First-principles data

HSE gives Ra3Ba4O2(O2)5 (I4/mmm) a magnetic moment of 0.0 μB per atom. r²SCAN gives SrBeGe (P63/mmc) a density of 4.25 g/cm³, an energy above competing phases of 30 meV/atom, a cohesive energy of 3.61 eV/atom and a states at Fermi level of 0.20 per eV per atom. r²SCAN+rVV10 gives Ba3TeS2 (P-3m1) a volume of 36 Å³ per atom. HSE predicts that La3ZnAlSeS6 (P21) has a calculated band gap of 3.1 eV. r²SCAN+rVV10 predicts that Ag4Hg3Sn2Se9 (P1) has a formation energy of -0.2 eV per atom. HSEsol predicts that NaBi7Cu7RuO8Se8 (Pm) (remark: the magnetic order is undecided) has a magnetic moment of 0.0 μB per atom. r²SCAN predicts that Li4MgZr3N6 (P3m1) has a density of 4.45 g/cm³, an energy above competing phases of 62 meV/atom and a cohesive energy of 5.18 eV/atom. r²SCAN gives CrHg8P15 (P3m1) a shear modulus of 14 GPa and a Young's modulus of 35 GPa. r²SCAN predicts that Co3Ir4 (P6_3/m) has a calculated band gap of 0.0 eV. r²SCAN predicts that ZrWC2(10-14) surface (R-3m) has a surface energy of 1.4 J/m². r²SCAN predicts that Cu3Ta4O12(110) surface (Im-3) has a surface energy of 1.3 J/m². GGA-PBEsol gives Sr3(BO3)2 (R-3c) a calculated least direct gap of 4.61 eV. r²SCAN gives MgCoGa2 (Pnma) a volume of 15 Å³ per atom. r²SCAN+U predicts that Ti2O3(103) surface (Immm) (on: cation) (remark: with the H2O split) has an adsorption energy of H2O on a metal or metalloid ion of -0.96 eV and an adsorption energy of CO on a metal or metalloid ion less that of H2O of 0.03 eV. r²SCAN predicts that NaHg11Zn5RuO18 (P1) has a volume of 16 Å³ per atom. r²SCAN+rVV10 gives KMgBi (P4/nmm) a bulk modulus of 24 GPa. r²SCAN gives LiCu5Mg3Zn4Al4Se16 (P1) an electronic permittivity by r2SCAN of 6.26. r²SCAN gives Zr4MoC4N(10-10) surface (P6_3/mmc) a work function of 3.5 eV. r²SCAN+U predicts that Rb2CoWTe2O12 (C2/m) has a volume of 14 Å³ per atom. r²SCAN predicts that GdAg16Al7B8O32 (I-4) (remark: the magnetic order is undecided) has a largest atomic moment of 6.77 μB, a magnetisation of 0.11 T and a lead of parallel spins over the best other order of 0.0 meV per magnetic atom. HSE predicts that Tb2OSeF2 (P6_3/m) (remark: 4f levels left out) has a calculated least direct gap of 3.83 eV. r²SCAN+rVV10 gives CuCdAlTe3 (Cm) a magnetic moment of 0.0 μB per atom. r²SCAN gives Mn2Pt2SbSe (P-4m2) a volume of 20 Å³ per atom. HSE predicts that Cd3InSbTe3 (R3m) has a calculated band gap of 1.0 eV.